Simulation summary

Task: estimate the r2SCAN with HSE06 band edges result for As on Si's site in beta-Y2Si2O7 (C2/m).
Answer: emission FWHM at 300 K for hole capture in charge state -1 0.79 eV

Task: estimate the r2SCAN meta-GGA result for an Ir2Mg3PdY3(10-10) slab (P-62m) (a half-occupied layer of YMgPd termination above Mg).
Answer: azimuthally averaged tensile surface stress 1.2 N/m

Task: estimate the r2SCAN meta-GGA result for a Bi3CaO6(3-2-12) slab (R-3) (a half-occupied layer of O termination above 2 O (out of 3 O), O (out of 3 O), a half-occupied layer of O and O).
Answer: outward relaxation of surface O atoms relative to the slab center -0.81 Å

Q: What does r2SCAN meta-GGA give for an O3Sr2Zn(101) slab (Pnma) (Zn termination above O, from the bulk band edges)?
A: The ionization energy is 5.06 eV.